DFT results

At the r2SCAN+rVV10 level, MoCl5 adsorbed on a full inhibitor layer of trimethoxy(propyl)silane (bound by Si(nPr)(OMe)3 → SiC5H13O2* + CH2O* + ½ H2; 2.0 per nm²) on clean W(110) (1.48 nm² surface unit cell) (remark: the reference layer relaxed to a lower form) shows a nearest-neighbor distance from the molecule's Mo to inhibitor Si of 2.62 angstrom, a shortest distance from the molecule's Cl to the surface's W of 2.38 angstrom, a shortest distance from the molecule's Mo to the surface's W of 2.58 angstrom, a z-position of the precursor Mo relative to the top heavy atom of the undisturbed layer of -4.0 angstrom and an adsorbate net charge from Bader analysis of -1.88 e.